{"formula": "an isolated pair of neutral Co and Lu atoms", "case": "lowest electronic state found, head-on collision, by centre-of-mass energy", "xc": "scalar-relativistic LDA", "remark": "not checked against measurements", "turning-point distance for a collision energy of 1000 eV [Å]": 0.633, "turning-point distance for a collision energy of 3000 eV [Å]": 0.4601}